monoclinic Al6Pt3Pd5La2 in Pm was studied in rSCAN (remark: doubtful: it includes the strain energy of another functional's geometry), where its energy of mixing from LaPt4Al3 and LaPd4Al3 in the R-3m structure equals 35.25 meV/atom.